Calculated properties

Q: What does r2SCAN give for Cr21Fe2C6 (space group Fm-3m)?
A: The first-neighbor distance r(Cr–C) is 2.09 Å, the nearest-neighbour Cr–Cr distance is 2.40 Å and the first-neighbor distance r(Cr–Fe) is 2.41 Å.

Q: What does r2SCAN+U+rVV10 give for Cu3(SeO3)2Cl2 (space group C2/m)?
A: The first-neighbor distance r(Se–O) is 1.67 Å, the first-neighbor distance r(Cu–O) is 1.92 Å and the first-neighbor distance r(Cu–Cl) is 2.24 Å.

Task: estimate the r2SCAN result for TaTc (space group Pm-3m).
Answer: first-neighbor distance r(Ta–Tc) 2.75 Å

Q: What does r2SCAN give for Ca2Ni5Si4 (space group Fmmm)?
A: The first-neighbor distance r(Ni–Si) is 2.27 Å and the first-neighbor distance r(Ca–Si) is 3.01 Å.

Task: estimate the r2SCAN result for Ba5Sb2O9(O2) (space group C2/c).
Answer: nearest-neighbour O–O distance 1.49 Å, first-neighbor distance r(Sb–O) 1.93 Å and first-neighbor distance r(Ba–O) 2.55 Å

Q: What does r2SCAN+rVV10 give for Hg2TcBr8 (space group C2/m)?
A: The first-neighbor distance r(Tc–Br) is 2.52 Å and the first-neighbor distance r(Hg–Br) is 2.70 Å.

Task: estimate the r2SCAN result for LaAuSi2 (space group Cmcm).
Answer: nearest-neighbour Si–Si distance 2.42 Å, first-neighbor distance r(Au–Si) 2.49 Å and first-neighbor distance r(La–Si) 3.21 Å

Q: What does r2SCAN give for Co6Al5Si (space group Cmmm)?
A: The first-neighbor distance r(Co–Si) is 2.39 Å and the first-neighbor distance r(Co–Al) is 2.42 Å.

Q: What does r2SCAN+rVV10 give for NaDySe2 (space group R-3m)?
A: The first-neighbor distance r(Dy–Se) is 2.86 Å and the first-neighbor distance r(Na–Se) is 3.00 Å.

Task: estimate the r2SCAN+rVV10 result for C8H7N3 (space group P2_1/c).
Answer: first-neighbor distance r(H–N) 1.02 Å, first-neighbor distance r(C–H) 1.08 Å, first-neighbor distance r(C–N) 1.29 Å and nearest-neighbour C–C distance 1.38 Å

Task: estimate the r2SCAN+U result for Rb2KPuCl6 (space group P21/c).
Answer: first-neighbor distance r(Pu–Cl) 2.72 Å, first-neighbor distance r(K–Cl) 3.07 Å and first-neighbor distance r(Rb–Cl) 3.29 Å

Q: What does r2SCAN give for La3Cu4P4F2 (space group I4/mmm)?
A: The first-neighbor distance r(Cu–P) is 2.34 Å, the first-neighbor distance r(La–F) is 2.56 Å and the first-neighbor distance r(La–P) is 3.03 Å.

Q: What does r2SCAN+rVV10 give for C13H6S12 (space group P-1)?
A: The first-neighbor distance r(C–H) is 1.09 Å, the nearest-neighbour C–C distance is 1.35 Å and the first-neighbor distance r(C–S) is 1.73 Å.

Task: estimate the r2SCAN result for Sc4CBi2N (space group P-3m1).
Answer: first-neighbor distance r(Sc–N) 2.27 Å, first-neighbor distance r(Sc–C) 2.30 Å and first-neighbor distance r(Sc–Bi) 3.14 Å

Task: estimate the r2SCAN+U result for Cd2Cr3O8 (space group P-1).
Answer: first-neighbor distance r(Cr–O) 1.78 Å and first-neighbor distance r(Cd–O) 2.21 Å

Task: estimate the r2SCAN result for CsNa3Hg4F12 (space group Im-3).
Answer: first-neighbor distance r(Na–F) 2.25 Å, first-neighbor distance r(Hg–F) 2.30 Å and first-neighbor distance r(Cs–F) 3.14 Å